First-principles data

Mg2Cd2ZnTe5 (#8) was studied in DFT (PBEsol), where its electron effective mass m* equals 0.11 m₀.
RbCaH3 (Pm-3m) (+2.4% biaxial strain in the (001) plane, other dimensions held) was studied in HSE03 (remark: doubtful), where its electron effective mass m* equals 0.49 m₀.
Li3GaN2 (#206) (-3% biaxial strain in the (110) plane, other dimensions held) was studied in DFT (PBEsol), where its electron effective mass m* equals 0.38 m₀.
Within PBEsol+D3(BJ), MgCdS2 (#156) is found to have an electron effective mass m* of 0.18 m₀.
Within WC, CsCu2P (#141) (at 1 GPa) is found to have an electron effective mass m* of 0.36 m₀.
Within r2SCAN+D3(BJ), C8H8BrNO2 (#4) (+6.75% shear strain between [100] and [010]) (remark: doubtful) is found to have an electron effective mass m* of 4.67 m₀.
Within EV93, C8H6I4 (#2) (remark: doubtful) is found to have an electron effective mass m* of 5.94 m₀.
Al2SeSCl2 (Pm) (-2.4% uniaxial strain along [010]) was studied in r2SCAN+D4, where its electron effective mass m* equals 0.47 m₀.
Within DFT-LDA, S (#154) (+1.5% biaxial strain in the (11-20) plane) (remark: doubtful: it relaxed to a cell whose proportions differ from the given one's by over 8%) is found to have an electron effective mass m* of 0.47 m₀.
BaIn2O4 (#139) (on the lattice of SrIn2O4) was studied in rev-vdW-DF2, where its electron effective mass m* equals 0.27 m₀.
Within r2SCAN meta-GGA, Cd4Se3Te (#8) (-1.2% biaxial strain in the (100) plane) is found to have an electron effective mass m* of 0.09 m₀.
Within LAK, In2GaAlP4 (#160) (-0.8% biaxial strain in the (0001) plane) is found to have an electron effective mass m* of 0.18 m₀.
C11H24Cl6Tl2Te2 (#2) was studied in DFT-LDA, where its electron effective mass m* equals 1.71 m₀.
Within DFT (PBEsol), TeSe3O (P1) (-1.5% biaxial strain in the (001) plane) is found to have an electron effective mass m* of 0.72 m₀.
Within MS0, C9H9ClO3 (#4) (at 0.5 GPa) (remark: doubtful) is found to have an electron effective mass m* of 6.27 m₀.
CdPb4Se5 (#139) was studied in r2SCAN meta-GGA, where its electron effective mass m* equals 0.21 m₀.
KGaBr6 (#1) was studied in DFT (PBEsol) (remark: doubtful), where its electron effective mass m* equals 1.96 m₀.
Within HSE06+D3, CO2 phase III (at 0.5 GPa) is found to have an electron effective mass m* of 0.70 m₀.
C7H6N2 (#4) (at 1.5 GPa) was studied in HSE06+D3, where its electron effective mass m* equals 2.61 m₀.
Within rVV10, CH8N4O4Te (#2) (-1% biaxial strain in the (100) plane) (remark: doubtful: the cell isn't fully relaxed) is found to have an electron effective mass m* of 1.01 m₀.
Within LAK, MgAl2O4 (#64) is found to have an electron effective mass m* of 0.38 m₀.
Co4As4Te3Se (#146) was studied in HSE06 hybrid DFT (remark: doubtful: two programs disagree under PBEsol), where its electron effective mass m* equals 1.24 m₀.
InGa2AlSb4 (I-4) was studied in N12-SX, where its electron effective mass m* equals 0.05 m₀.
Within DFT (PBEsol), WO3 (P-421m) (+1.5% biaxial strain in the (110) plane) (remark: doubtful) is found to have an electron effective mass m* of 0.31 m₀. In experiments on unstrained WO3 (P21/c), the electron mass is 0.9 m_e (298 K, approximate value).
Within HSE06 hybrid DFT, Cs2NaCoC6N6 (#225) (+1.2% biaxial strain in the (001) plane) (remark: doubtful) is found to have an electron effective mass m* of 4.92 m₀.
Within TM, C2HgN2Se2 (#12) (at 2 GPa) is found to have an electron effective mass m* of 0.75 m₀.
InIrF6 (#148) was studied in mBEEF, where its electron effective mass m* equals 1.55 m₀.
Ca2BiTaO6 (#225) was studied in DFT (PBEsol) (remark: doubtful), where its electron effective mass m* equals 0.60 m₀.
BaBe2ZnB2O6F2 (#147) was studied in DFT (PBEsol), where its electron effective mass m* equals 0.59 m₀.
Within DFT-LDA, Ba3ZnAs2O (#123) is found to have an electron effective mass m* of 0.20 m₀.
SO2Cl2 (#43) (at 4 GPa) was studied in HSE06+D3, where its electron effective mass m* equals 1.43 m₀.
SrBF5 (#31) was studied in rSCAN, where its electron effective mass m* equals 0.61 m₀.